Relaxed structures from a DFT study of Ru at the coincidence interface of Ir(111) with Ta-terminated WC-type TaN(0001)

They can include metastable forms and reference structures, such as a clean host or a free molecule. Learned potentials proposed many of the starting structures, and made any amorphous part.

A periodic cell (Ir95N39RuTa52), relaxed in r2SCAN with the first 42 atoms held:
187
Lattice="10.8748 0 0 -5.4374 9.4178 0 -5.4374 3.1393 24.319" pbc="T T T"
N 0.795 2.905 20.418
N 3.692 3.577 20.423
N -1.303 5.081 20.423
N 1.629 5.771 20.401
N -6.347 6.482 20.418
N -0.437 7.926 20.418
N 2.497 8.655 20.423
N -4.267 4.31 20.462
N -3.405 7.219 20.454
N -5.475 9.406 20.454
N -2.546 10.105 20.454
N 0.405 10.814 20.462
N -7.564 11.607 20.462
Ta 5.283 3.018 21.908
Ta -2.583 3.983 21.908
Ta 0.355 4.648 21.879
Ta 3.238 5.229 21.879
Ta -4.751 5.972 21.906
Ta -1.693 6.804 21.905
Ta 1.294 7.435 21.879
Ta -6.691 8.131 21.905
Ta -3.809 8.91 21.89
Ta -0.793 9.563 21.906
Ta -8.689 10.312 21.908
Ta -5.882 11.196 21.906
Ta -3.043 11.796 21.905
Ir 1.629 5.771 24.042
Ir 0.355 3.316 24.122
Ir 3.125 3.526 24.098
Ir -1.063 5.597 24.098
Ir -6.483 5.896 24.122
Ir -5.123 8.137 24.125
Ir 0.139 8.101 24.122
Ir -8.05 8.189 24.098
Ir -2.482 8.158 24.125
Ir -3.821 10.435 24.125
Ir -3.694 5.772 24.177
Ir -6.584 10.38 24.177
Ir -1.148 10.579 24.177
Ir -2.432 3.304 24.312
Ir -5.079 3.487 24.312
Ir -9.352 10.521 24.312
Ir 3.027 1.804 2.131
Ir 5.732 1.824 2.097
Ir 0.285 1.897 2.138
Ir 8.431 1.877 2.096
Ir -1.119 4.216 2.101
Ir 1.651 4.199 2.088
Ir 4.348 4.166 2.101
Ir 7.036 4.188 2.096
Ir -2.504 6.541 2.131
Ir 0.257 6.537 2.089
Ir 5.654 6.542 2.138
Ir 2.979 6.574 2.089
Ir -1.053 8.87 2.137
Ir 1.658 8.926 2.101
Ir 4.363 8.963 2.131
Ir -3.808 8.909 2.202
Ir 4.363 1.046 4.33
Ir -1.086 1.08 4.331
Ir 7.078 1.055 4.314
Ir -2.45 3.428 4.309
Ir 0.273 3.437 4.322
Ir 2.983 3.415 4.321
Ir 5.696 3.405 4.314
Ir -3.828 5.761 4.33
Ir -1.086 5.772 4.324
Ir 1.629 5.768 4.308
Ir 4.326 5.759 4.321
Ir 0.288 8.106 4.317
Ir 2.989 8.118 4.324
Ir 1.631 1.073 4.357
Ir -5.179 8.118 4.357
Ir -2.439 8.116 4.357
Ir -1.094 2.624 6.531
Ir 4.337 2.642 6.539
Ir 7.059 2.624 6.517
Ir -2.425 4.989 6.528
Ir 5.713 4.983 6.53
Ir -3.797 7.335 6.549
Ir -5.176 9.687 6.549
Ir -2.451 9.704 6.548
Ir 0.265 9.703 6.538
Ir 2.981 9.668 6.528
Ir 1.616 2.646 6.553
Ir 0.278 4.986 6.564
Ir 2.981 4.988 6.561
Ir -1.069 7.344 6.553
Ir 1.625 7.329 6.562
Ir 4.34 7.317 6.553
Ir 8.402 1.793 8.699
Ir 2.969 1.858 8.743
Ru 5.67 1.879 8.7
Ir 4.367 4.228 8.748
Ir 7.11 4.201 8.698
Ir -2.425 6.571 8.746
Ir -3.808 8.907 8.749
Ir 1.581 8.905 8.748
Ir 4.35 8.875 8.745
Ir 0.249 1.804 8.769
Ir -1.064 4.165 8.751
Ir 1.642 4.194 8.794
Ir 0.26 6.546 8.794
Ir 2.986 6.563 8.794
Ir 5.751 6.553 8.768
Ir -1.11 8.956 8.769
Ir -2.421 3.313 10.879
Ir 5.77 3.482 10.868
Ir 1.526 10.495 10.868
Ir -3.693 5.733 11.009
Ir -6.613 10.387 11.008
Ir -1.122 10.593 10.994
Ir 0.339 3.353 11.06
Ir 3.085 3.524 11.085
Ir -1.044 5.63 11.085
Ir 4.369 5.856 11.058
Ir -5.131 8.099 11.057
Ir 0.182 8.095 11.063
Ir 2.845 8.147 11.08
Ir -2.447 8.164 11.055
Ir -3.844 10.46 11.055
Ir 1.629 5.768 11.185
Ta -0.451 1.773 13.286
Ta 2.397 2.373 13.292
Ta 5.289 3.022 13.284
Ta -2.586 3.983 13.284
Ta 0.346 4.65 13.325
Ta 3.243 5.224 13.325
Ta -4.742 5.981 13.287
Ta -1.698 6.809 13.291
Ta 1.298 7.445 13.325
Ta 4.186 8.144 13.29
Ta -3.808 8.914 13.283
Ta -0.794 9.574 13.285
Ta 2.18 10.324 13.283
N -2.122 2.188 14.736
N -4.265 4.321 14.737
N -3.406 7.224 14.734
N -5.474 9.409 14.734
N -2.548 10.106 14.735
N 0.398 10.815 14.737
N 0.795 2.904 14.778
N 3.694 3.578 14.773
N -1.306 5.082 14.775
N 1.629 5.773 14.796
N 4.529 6.486 14.777
N -0.438 7.931 14.777
N 2.496 8.662 14.773
Ta 2.467 2.385 16.165
Ta 5.391 3.105 16.159
Ta -2.564 3.849 16.159
Ta 0.369 4.571 16.177
Ta 3.299 5.284 16.177
Ta -4.658 6.011 16.162
Ta -1.725 6.741 16.164
Ta 1.217 7.464 16.177
Ta -6.732 8.194 16.164
Ta -3.809 8.912 16.154
Ta -0.871 9.628 16.161
Ta 2.057 10.366 16.159
Ta -5.898 11.098 16.162
N 0.793 2.873 17.598
N 3.724 3.584 17.598
N -4.236 4.319 17.598
N -1.314 5.052 17.598
N 1.629 5.772 17.599
N -6.318 6.498 17.598
N -3.399 7.221 17.596
N -0.464 7.945 17.597
N 2.476 8.681 17.598
N -5.479 9.402 17.596
N -2.549 10.112 17.596
N 0.382 10.838 17.598
N -7.574 11.578 17.597
Ta 5.391 3.103 19.037
Ta -2.564 3.848 19.037
Ta 0.369 4.571 19.021
Ta 3.298 5.282 19.022
Ta -4.658 6.009 19.032
Ta -1.726 6.74 19.03
Ta 1.218 7.463 19.022
Ta -6.731 8.192 19.03
Ta -3.809 8.911 19.032
Ta -0.871 9.627 19.032
Ta -8.817 10.365 19.037
Ta -5.898 11.097 19.032
Ta -2.97 11.801 19.03

A periodic cell (Ir95N39RuTa52), relaxed in r2SCAN with the first 42 atoms held:
187
Lattice="10.8748 0 0 -5.4374 9.4178 0 -5.4374 3.1393 24.319" pbc="T T T"
N 0.795 2.905 20.418
N 3.692 3.577 20.423
N -1.303 5.081 20.423
N 1.629 5.771 20.401
N -6.347 6.482 20.418
N -0.437 7.926 20.418
N 2.497 8.655 20.423
N -4.267 4.31 20.462
N -3.405 7.219 20.454
N -5.475 9.406 20.454
N -2.546 10.105 20.454
N 0.405 10.814 20.462
N -7.564 11.607 20.462
Ta 5.283 3.018 21.908
Ta -2.583 3.983 21.908
Ta 0.355 4.648 21.879
Ta 3.238 5.229 21.879
Ta -4.751 5.972 21.906
Ta -1.693 6.804 21.905
Ta 1.294 7.435 21.879
Ta -6.691 8.131 21.905
Ta -3.809 8.91 21.89
Ta -0.793 9.563 21.906
Ta -8.689 10.312 21.908
Ta -5.882 11.196 21.906
Ta -3.043 11.796 21.905
Ir 1.629 5.771 24.042
Ir 0.355 3.316 24.122
Ir 3.125 3.526 24.098
Ir -1.063 5.597 24.098
Ir -6.483 5.896 24.122
Ir -5.123 8.137 24.125
Ir 0.139 8.101 24.122
Ir -8.05 8.189 24.098
Ir -2.482 8.158 24.125
Ir -3.821 10.435 24.125
Ir -3.694 5.772 24.177
Ir -6.584 10.38 24.177
Ir -1.148 10.579 24.177
Ir -2.432 3.304 24.312
Ir -5.079 3.487 24.312
Ir -9.352 10.521 24.312
Ir 3.026 1.806 2.131
Ir 5.733 1.826 2.095
Ir 0.286 1.899 2.137
Ir 8.431 1.88 2.095
Ir -1.119 4.218 2.102
Ir 1.651 4.2 2.089
Ir 4.347 4.168 2.102
Ir 7.036 4.19 2.096
Ir -2.503 6.543 2.131
Ir 0.257 6.539 2.089
Ir 5.654 6.544 2.138
Ir 2.979 6.576 2.089
Ir -1.053 8.871 2.138
Ir 1.657 8.927 2.101
Ir 4.364 8.964 2.131
Ir -3.808 8.91 2.202
Ir 4.365 1.05 4.325
Ir -1.087 1.084 4.325
Ir 7.079 1.058 4.313
Ir -2.451 3.43 4.314
Ir 0.273 3.439 4.322
Ir 2.983 3.417 4.325
Ir 5.696 3.409 4.313
Ir -3.828 5.763 4.325
Ir -1.087 5.776 4.324
Ir 1.629 5.771 4.308
Ir 4.326 5.763 4.322
Ir 0.287 8.112 4.323
Ir 2.99 8.121 4.325
Ir 1.63 1.074 4.359
Ir -5.178 8.122 4.359
Ir -2.441 8.119 4.359
Ir -1.091 2.625 6.531
Ir 4.327 2.648 6.527
Ir 7.067 2.633 6.509
Ir -2.425 4.997 6.527
Ir 5.714 4.99 6.53
Ir 0.263 9.7 6.53
Ir 2.984 9.671 6.527
Ir 1.614 2.648 6.555
Ir 0.277 4.99 6.564
Ir 2.982 4.994 6.563
Ir -3.798 7.348 6.56
Ir -1.071 7.347 6.555
Ir 1.626 7.333 6.564
Ir 4.342 7.322 6.555
Ir -5.168 9.684 6.56
Ir -2.46 9.703 6.56
Ir 8.414 1.797 8.699
Ir 2.953 1.853 8.745
Ir 5.669 1.883 8.698
Ir 7.115 4.218 8.698
Ir -2.429 6.585 8.745
Ru -3.809 8.911 8.746
Ir 4.36 8.878 8.746
Ir 0.255 1.799 8.769
Ir -1.062 4.17 8.751
Ir 1.641 4.197 8.794
Ir 4.361 4.244 8.751
Ir 0.26 6.549 8.795
Ir 2.986 6.569 8.794
Ir 5.756 6.568 8.77
Ir -1.125 8.95 8.771
Ir 1.585 8.903 8.751
Ir -2.418 3.321 10.876
Ir 5.772 3.493 10.876
Ir 1.53 10.5 10.875
Ir -3.69 5.743 11.008
Ir -5.132 8.105 11.048
Ir -2.449 8.167 11.046
Ir -6.611 10.392 11.007
Ir -3.845 10.462 11.047
Ir -1.126 10.596 11.006
Ir 0.339 3.355 11.06
Ir 3.082 3.53 11.084
Ir -1.041 5.634 11.085
Ir 4.367 5.865 11.061
Ir 0.179 8.097 11.063
Ir 2.843 8.152 11.085
Ir 1.629 5.771 11.185
Ta -0.45 1.772 13.286
Ta 2.4 2.373 13.291
Ta 5.29 3.021 13.285
Ta -2.585 3.978 13.284
Ta 0.346 4.649 13.325
Ta 3.242 5.223 13.325
Ta -4.744 5.973 13.286
Ta -1.7 6.805 13.291
Ta 1.296 7.443 13.326
Ta 4.187 8.139 13.291
Ta -3.809 8.912 13.279
Ta -0.796 9.572 13.287
Ta 2.181 10.317 13.284
N -2.122 2.185 14.736
N -4.266 4.317 14.736
N -3.407 7.221 14.732
N -5.474 9.407 14.733
N -2.547 10.104 14.733
N 0.398 10.812 14.737
N 0.795 2.902 14.777
N 3.694 3.575 14.774
N -1.306 5.081 14.774
N 1.628 5.771 14.797
N 4.529 6.483 14.777
N -0.439 7.928 14.778
N 2.497 8.658 14.774
Ta 2.467 2.383 16.164
Ta 5.391 3.103 16.159
Ta -2.564 3.847 16.159
Ta 0.369 4.57 16.177
Ta 3.299 5.282 16.177
Ta -4.658 6.009 16.162
Ta -1.726 6.739 16.164
Ta 1.217 7.462 16.177
Ta -6.731 8.192 16.164
Ta -3.809 8.91 16.152
Ta -0.871 9.626 16.162
Ta 2.058 10.364 16.159
Ta -5.897 11.097 16.161
N 0.793 2.872 17.598
N 3.724 3.583 17.598
N -4.236 4.317 17.598
N -1.314 5.051 17.598
N 1.629 5.771 17.599
N -6.318 6.497 17.598
N -3.399 7.219 17.595
N -0.464 7.944 17.598
N 2.476 8.679 17.598
N -5.478 9.401 17.595
N -2.55 10.11 17.595
N 0.382 10.837 17.598
N -7.573 11.576 17.597
Ta 5.391 3.103 19.037
Ta -2.564 3.847 19.037
Ta 0.369 4.57 19.021
Ta 3.298 5.281 19.022
Ta -4.658 6.008 19.032
Ta -1.726 6.739 19.03
Ta 1.218 7.463 19.022
Ta -6.731 8.192 19.03
Ta -3.809 8.91 19.032
Ta -0.871 9.626 19.032
Ta -8.816 10.364 19.037
Ta -5.898 11.097 19.032
Ta -2.97 11.8 19.03

A periodic cell (Ir95N39RuTa52), relaxed in r2SCAN with the first 42 atoms held:
187
Lattice="10.8748 0 0 -5.4374 9.4178 0 -5.4374 3.1393 24.319" pbc="T T T"
N 0.795 2.905 20.418
N 3.692 3.577 20.423
N -1.303 5.081 20.423
N 1.629 5.771 20.401
N -6.347 6.482 20.418
N -0.437 7.926 20.418
N 2.497 8.655 20.423
N -4.267 4.31 20.462
N -3.405 7.219 20.454
N -5.475 9.406 20.454
N -2.546 10.105 20.454
N 0.405 10.814 20.462
N -7.564 11.607 20.462
Ta 5.283 3.018 21.908
Ta -2.583 3.983 21.908
Ta 0.355 4.648 21.879
Ta 3.238 5.229 21.879
Ta -4.751 5.972 21.906
Ta -1.693 6.804 21.905
Ta 1.294 7.435 21.879
Ta -6.691 8.131 21.905
Ta -3.809 8.91 21.89
Ta -0.793 9.563 21.906
Ta -8.689 10.312 21.908
Ta -5.882 11.196 21.906
Ta -3.043 11.796 21.905
Ir 1.629 5.771 24.042
Ir 0.355 3.316 24.122
Ir 3.125 3.526 24.098
Ir -1.063 5.597 24.098
Ir -6.483 5.896 24.122
Ir -5.123 8.137 24.125
Ir 0.139 8.101 24.122
Ir -8.05 8.189 24.098
Ir -2.482 8.158 24.125
Ir -3.821 10.435 24.125
Ir -3.694 5.772 24.177
Ir -6.584 10.38 24.177
Ir -1.148 10.579 24.177
Ir -2.432 3.304 24.312
Ir -5.079 3.487 24.312
Ir -9.352 10.521 24.312
Ir 3.028 1.806 2.129
Ir 5.734 1.825 2.096
Ir 0.287 1.899 2.136
Ir 8.432 1.879 2.096
Ir -1.117 4.218 2.102
Ir 1.652 4.2 2.088
Ir 4.349 4.168 2.101
Ir 7.037 4.189 2.097
Ir -2.502 6.542 2.131
Ir 0.258 6.539 2.089
Ir 5.656 6.543 2.138
Ir 2.98 6.575 2.088
Ir -1.052 8.87 2.138
Ir 1.659 8.927 2.102
Ir 4.365 8.963 2.13
Ir -3.807 8.91 2.202
Ir 4.365 1.048 4.326
Ir -1.081 1.083 4.325
Ir 7.082 1.055 4.315
Ir -2.448 3.429 4.314
Ir 0.276 3.439 4.321
Ir 2.986 3.416 4.324
Ir 5.698 3.407 4.314
Ir -3.826 5.764 4.33
Ir -1.083 5.775 4.324
Ir 1.632 5.769 4.304
Ir 4.328 5.762 4.322
Ir 0.291 8.111 4.323
Ir 2.991 8.12 4.325
Ir 1.633 1.075 4.357
Ir -5.178 8.121 4.358
Ir -2.436 8.118 4.358
Ir -1.09 2.625 6.531
Ir 4.332 2.648 6.527
Ir 7.07 2.631 6.508
Ir -2.42 4.994 6.528
Ir 5.715 4.987 6.531
Ir -3.795 7.339 6.549
Ir -5.175 9.688 6.549
Ir -2.447 9.706 6.549
Ir 0.276 9.694 6.541
Ir 2.979 9.666 6.536
Ir 1.617 2.648 6.554
Ir 0.283 4.991 6.563
Ir 2.983 4.995 6.562
Ir -1.066 7.346 6.554
Ir 1.629 7.337 6.571
Ir 4.343 7.321 6.554
Ir 8.411 1.79 8.7
Ir 2.964 1.86 8.746
Ir 5.68 1.876 8.696
Ir 7.12 4.214 8.699
Ir -2.419 6.576 8.745
Ru 1.589 8.907 8.75
Ir 4.343 8.878 8.745
Ir 0.252 1.807 8.769
Ir -1.057 4.172 8.751
Ir 1.645 4.201 8.794
Ir 4.365 4.242 8.751
Ir 0.268 6.559 8.794
Ir 2.983 6.577 8.794
Ir 5.753 6.559 8.768
Ir -3.806 8.911 8.751
Ir -1.1 8.948 8.768
Ir -2.412 3.32 10.876
Ir 5.779 3.49 10.876
Ir 1.538 10.496 10.868
Ir -3.687 5.741 11.008
Ir 0.192 8.099 11.046
Ir -6.609 10.391 11.007
Ir -1.114 10.597 11.006
Ir 0.344 3.357 11.061
Ir 3.089 3.529 11.087
Ir -1.038 5.636 11.085
Ir 4.37 5.862 11.061
Ir -5.126 8.102 11.057
Ir 2.851 8.147 11.062
Ir -2.439 8.167 11.059
Ir -3.841 10.461 11.055
Ir 1.633 5.772 11.185
Ta -0.452 1.774 13.286
Ta 2.394 2.374 13.292
Ta 5.285 3.023 13.285
Ta -2.59 3.978 13.284
Ta 0.344 4.652 13.325
Ta 3.24 5.225 13.325
Ta -4.745 5.978 13.286
Ta -1.706 6.804 13.293
Ta 1.294 7.446 13.323
Ta 4.183 8.144 13.287
Ta -3.811 8.914 13.283
Ta -0.801 9.57 13.286
Ta 2.177 10.319 13.283
N -2.125 2.187 14.736
N -4.269 4.319 14.736
N -3.41 7.222 14.734
N -5.477 9.408 14.733
N -2.55 10.105 14.735
N 0.394 10.814 14.736
N 0.792 2.904 14.778
N 3.692 3.578 14.775
N -1.309 5.08 14.775
N 1.626 5.773 14.796
N 4.527 6.486 14.776
N -0.442 7.928 14.777
N 2.493 8.661 14.774
Ta 2.465 2.384 16.165
Ta 5.389 3.104 16.159
Ta -2.566 3.848 16.159
Ta 0.368 4.571 16.177
Ta 3.297 5.283 16.177
Ta -4.66 6.01 16.162
Ta -1.727 6.74 16.165
Ta 1.215 7.464 16.176
Ta -6.734 8.193 16.163
Ta -3.812 8.911 16.154
Ta -0.874 9.627 16.162
Ta 2.055 10.365 16.159
Ta -5.9 11.098 16.162
N 0.791 2.873 17.598
N 3.722 3.583 17.598
N -4.237 4.318 17.598
N -1.316 5.051 17.598
N 1.627 5.772 17.599
N -6.32 6.498 17.597
N -3.401 7.22 17.596
N -0.465 7.945 17.598
N 2.475 8.68 17.598
N -5.48 9.402 17.595
N -2.551 10.111 17.596
N 0.381 10.838 17.597
N -7.575 11.577 17.597
Ta 5.391 3.103 19.037
Ta -2.565 3.847 19.037
Ta 0.368 4.57 19.021
Ta 3.298 5.281 19.021
Ta -4.658 6.009 19.032
Ta -1.726 6.739 19.03
Ta 1.217 7.463 19.022
Ta -6.731 8.192 19.029
Ta -3.81 8.911 19.032
Ta -0.872 9.627 19.032
Ta -8.817 10.365 19.037
Ta -5.899 11.097 19.032
Ta -2.971 11.801 19.03

A periodic cell (Ir95N39RuTa52), relaxed in r2SCAN with the first 42 atoms held:
187
Lattice="10.8748 0 0 -5.4374 9.4178 0 -5.4374 3.1393 24.319" pbc="T T T"
N 0.795 2.905 20.418
N 3.692 3.577 20.423
N -1.303 5.081 20.423
N 1.629 5.771 20.401
N -6.347 6.482 20.418
N -0.437 7.926 20.418
N 2.497 8.655 20.423
N -4.267 4.31 20.462
N -3.405 7.219 20.454
N -5.475 9.406 20.454
N -2.546 10.105 20.454
N 0.405 10.814 20.462
N -7.564 11.607 20.462
Ta 5.283 3.018 21.908
Ta -2.583 3.983 21.908
Ta 0.355 4.648 21.879
Ta 3.238 5.229 21.879
Ta -4.751 5.972 21.906
Ta -1.693 6.804 21.905
Ta 1.294 7.435 21.879
Ta -6.691 8.131 21.905
Ta -3.809 8.91 21.89
Ta -0.793 9.563 21.906
Ta -8.689 10.312 21.908
Ta -5.882 11.196 21.906
Ta -3.043 11.796 21.905
Ir 1.629 5.771 24.042
Ir 0.355 3.316 24.122
Ir 3.125 3.526 24.098
Ir -1.063 5.597 24.098
Ir -6.483 5.896 24.122
Ir -5.123 8.137 24.125
Ir 0.139 8.101 24.122
Ir -8.05 8.189 24.098
Ir -2.482 8.158 24.125
Ir -3.821 10.435 24.125
Ir -3.694 5.772 24.177
Ir -6.584 10.38 24.177
Ir -1.148 10.579 24.177
Ir -2.432 3.304 24.312
Ir -5.079 3.487 24.312
Ir -9.352 10.521 24.312
Ir 3.028 1.806 2.131
Ir 5.732 1.826 2.096
Ir 0.285 1.9 2.136
Ir 8.432 1.88 2.095
Ir -1.119 4.219 2.1
Ir 1.651 4.2 2.089
Ir 4.348 4.168 2.101
Ir 7.036 4.19 2.097
Ir -2.503 6.543 2.131
Ir 0.257 6.539 2.089
Ir 5.655 6.544 2.138
Ir 2.979 6.576 2.089
Ir -1.053 8.871 2.138
Ir 1.658 8.927 2.1
Ir 4.364 8.964 2.131
Ir -3.807 8.91 2.201
Ir 4.363 1.048 4.332
Ir -1.084 1.083 4.33
Ir 7.081 1.058 4.308
Ir -2.45 3.43 4.313
Ir 0.274 3.44 4.321
Ir 2.984 3.418 4.325
Ir 5.697 3.408 4.314
Ir -3.827 5.766 4.33
Ir -1.085 5.774 4.319
Ir 1.629 5.772 4.309
Ir 4.326 5.763 4.321
Ir 0.288 8.112 4.323
Ir 2.99 8.121 4.325
Ir 1.63 1.077 4.353
Ir -5.178 8.122 4.358
Ir -2.438 8.119 4.358
Ir -1.091 2.628 6.531
Ir 4.33 2.65 6.528
Ir 7.067 2.631 6.508
Ir -2.421 4.997 6.527
Ir 5.715 4.988 6.531
Ir -3.796 7.34 6.549
Ir -5.173 9.689 6.549
Ir 0.26 9.697 6.538
Ir 2.981 9.671 6.527
Ir 1.616 2.647 6.554
Ir 0.279 4.992 6.562
Ir 2.981 4.994 6.564
Ir 1.626 7.334 6.565
Ir 4.342 7.323 6.554
Ir -1.069 7.353 6.562
Ir -2.443 9.702 6.561
Ir 8.412 1.798 8.699
Ir 2.966 1.852 8.744
Ir 5.665 1.875 8.699
Ir -1.06 4.174 8.75
Ir 7.117 4.216 8.699
Ir -2.418 6.586 8.746
Ir 4.351 8.879 8.746
Ir 0.252 1.808 8.769
Ir 1.642 4.199 8.794
Ir 4.363 4.242 8.751
Ir 0.257 6.557 8.793
Ir 2.985 6.569 8.794
Ir 5.753 6.56 8.769
Ir -3.798 8.911 8.75
Ir 1.575 8.903 8.752
Ru -1.116 8.951 8.765
Ir -2.415 3.323 10.875
Ir 5.775 3.494 10.878
Ir 1.532 10.502 10.874
Ir -3.687 5.744 11.009
Ir 0.184 8.104 11.048
Ir -2.443 8.17 11.046
Ir -6.611 10.394 11.006
Ir -1.121 10.598 10.999
Ir 0.341 3.358 11.06
Ir 3.085 3.53 11.085
Ir -1.038 5.638 11.084
Ir 4.367 5.867 11.063
Ir -5.127 8.104 11.056
Ir 2.844 8.154 11.084
Ir -3.841 10.464 11.056
Ir 1.631 5.774 11.184
Ta -0.451 1.772 13.286
Ta 2.397 2.373 13.291
Ta 5.29 3.021 13.286
Ta -2.587 3.978 13.284
Ta 0.345 4.65 13.325
Ta 3.241 5.222 13.326
Ta -4.744 5.976 13.287
Ta -1.702 6.805 13.291
Ta 1.294 7.444 13.323
Ta 4.186 8.138 13.291
Ta -3.812 8.914 13.282
Ta -0.8 9.57 13.284
Ta 2.179 10.317 13.285
N -2.123 2.185 14.737
N -4.267 4.316 14.737
N -3.408 7.221 14.734
N -5.474 9.407 14.734
N -2.548 10.104 14.733
N 0.398 10.812 14.736
N 0.794 2.902 14.778
N 3.694 3.576 14.775
N -1.307 5.08 14.774
N 1.627 5.772 14.796
N 4.528 6.483 14.778
N -0.441 7.928 14.778
N 2.495 8.658 14.774
Ta 2.467 2.383 16.165
Ta 5.391 3.103 16.159
Ta -2.565 3.846 16.159
Ta 0.369 4.57 16.177
Ta 3.298 5.282 16.177
Ta -4.659 6.008 16.162
Ta -1.727 6.739 16.164
Ta 1.216 7.462 16.177
Ta -6.733 8.192 16.164
Ta -3.81 8.911 16.154
Ta -0.872 9.626 16.161
Ta 2.057 10.364 16.159
Ta -5.899 11.097 16.162
N 0.792 2.872 17.598
N 3.723 3.582 17.598
N -4.236 4.317 17.598
N -1.315 5.051 17.598
N 1.628 5.771 17.599
N -6.319 6.497 17.598
N -3.4 7.219 17.595
N -0.465 7.944 17.597
N 2.475 8.679 17.598
N -5.479 9.401 17.596
N -2.55 10.111 17.595
N 0.381 10.837 17.598
N -7.574 11.576 17.598
Ta 5.391 3.102 19.037
Ta -2.565 3.847 19.037
Ta 0.369 4.57 19.021
Ta 3.298 5.281 19.022
Ta -4.658 6.008 19.032
Ta -1.726 6.739 19.03
Ta 1.218 7.462 19.022
Ta -6.731 8.192 19.03
Ta -3.809 8.91 19.032
Ta -0.872 9.626 19.032
Ta -8.817 10.364 19.037
Ta -5.898 11.097 19.032
Ta -2.971 11.8 19.03
